C14 TiCr2 (space group P63/mmc) | DFT-LDA | density of states within about 0.4 eV of the Fermi level 0.812 states/eV per atom
PdPt3Si4 (space group P-1), ε_[100] = -3%, uniaxial | HSE06 hybrid DFT | density of states within about 0.4 eV of the Fermi level 0.197 states/eV per atom | energy relative to the unstrained cell 9.546 meV/atom | uniaxial stress, positive in tension -6.857 GPa
Fe6Mn3Ni4Pd2 (space group P-1), constrained to the Mn3Fe6Co2Ni4 lattice | r2SCAN meta-GGA | density of states within about 0.4 eV of the Fermi level 0.677 states/eV per atom | spin polarisation near the Fermi level -47.43 % | largest spin moment on one atom 3.350 μB
BiFeSbSc3Ti3 (space group P-62m) | r2SCAN meta-GGA | density of states within about 0.4 eV of the Fermi level 0.703 states/eV per atom | spin polarisation near the Fermi level 25.59 % | largest spin moment on one atom 2.243 μB | energy relative to the P-6 order 0.206 meV/atom